Simulation summary

DFT (r2SCAN) run on NaBaPO4 (P3m1) finished: Bader partial charge averaged over Na sites = 0.90 e, Bader partial charge averaged over Ba sites = 1.65 e, Bader partial charge averaged over P sites = 3.85 e, Bader partial charge averaged over O sites = -1.60 e
DFT (r2SCAN) run on Hf3CoB7 (Cmcm) finished: Bader partial charge averaged over Hf sites = 1.68 e, Bader partial charge averaged over Co sites = 0.22 e, Bader partial charge averaged over B sites = -0.75 e
r2SCAN+rVV10 run on Cs3Sc2As3 (P21/m) finished: Bader partial charge averaged over Cs sites = 0.72 e, Bader partial charge averaged over Sc sites = 1.62 e, Bader partial charge averaged over As sites = -1.80 e
DFT (r2SCAN) run on LaAu2Ga2Sn (P-3m1) finished: Bader partial charge averaged over La sites = 1.55 e, Bader partial charge averaged over Au sites = -1.06 e, Bader partial charge averaged over Ga sites = 0.12 e, Bader partial charge averaged over Sn sites = 0.32 e
DFT (r2SCAN) run on VWCr (Cmcm) finished: Bader partial charge averaged over V sites = 0.73 e, Bader partial charge averaged over W sites = -0.72 e, Bader partial charge averaged over Cr sites = -0.01 e
DFT (r2SCAN) run on Sb2O(SO4)2 (P41212) finished: Bader partial charge averaged over Sb sites = 2.15 e, Bader partial charge averaged over S sites = 4.08 e, Bader partial charge averaged over O sites = -1.39 e
r2SCAN+rVV10 run on C5H17N2NaO11P2 (P-1) finished: Bader partial charge averaged over Na sites = 0.90 e, Bader partial charge averaged over C sites = 0.27 e, Bader partial charge averaged over P sites = 3.62 e, Bader partial charge averaged over O sites = -1.40 e, Bader partial charge averaged over N sites = -1.36 e, Bader partial charge averaged over H sites = 0.50 e
DFT (r2SCAN) run on Mn20Si12C (P2/m) finished: Bader partial charge averaged over Mn sites = 0.42 e, Bader partial charge averaged over Si sites = -0.58 e, Bader partial charge averaged over C sites = -1.37 e
r2SCAN+rVV10 run on CsRaP (Pnma) finished: Bader partial charge averaged over Cs sites = 0.64 e, Bader partial charge averaged over Ra sites = 1.27 e, Bader partial charge averaged over P sites = -1.92 e
r2SCAN+rVV10 run on K2PaUS6 (P4/mmm) finished: Bader partial charge averaged over K sites = 0.87 e, Bader partial charge averaged over Pa sites = 2.34 e, Bader partial charge averaged over U sites = 2.18 e, Bader partial charge averaged over S sites = -1.04 e
r2SCAN+rVV10 run on Fr2KInBi2 (Ibam) finished: Bader partial charge averaged over Fr sites = 0.67 e, Bader partial charge averaged over K sites = 0.71 e, Bader partial charge averaged over In sites = 0.29 e, Bader partial charge averaged over Bi sites = -1.17 e
r2SCAN+U run on ordered Ba0.5Sr0.5Y2CuO5 (Pmc2_1) finished: Bader partial charge averaged over Ba sites = 1.53 e, Bader partial charge averaged over Sr sites = 1.62 e, Bader partial charge averaged over Y sites = 2.19 e, Bader partial charge averaged over Cu sites = 1.07 e, Bader partial charge averaged over O sites = -1.40 e
DFT (r2SCAN) run on Ni4GaSi (Pmc2_1) finished: Bader partial charge averaged over Ni sites = -0.23 e, Bader partial charge averaged over Ga sites = 0.39 e, Bader partial charge averaged over Si sites = 0.54 e
r2SCAN+rVV10 run on LuSCl (Pmmn) finished: Bader partial charge averaged over Lu sites = 2.05 e, Bader partial charge averaged over S sites = -1.32 e, Bader partial charge averaged over Cl sites = -0.73 e
r2SCAN+rVV10 run on Tl2SnAs2O6 (P-3m1) finished: Bader partial charge averaged over Tl sites = 0.74 e, Bader partial charge averaged over Sn sites = 2.57 e, Bader partial charge averaged over As sites = 1.73 e, Bader partial charge averaged over O sites = -1.25 e
DFT (r2SCAN) run on CaAl2S4 (Pnma) finished: Bader partial charge averaged over Ca sites = 1.55 e, Bader partial charge averaged over Al sites = 2.36 e, Bader partial charge averaged over S sites = -1.56 e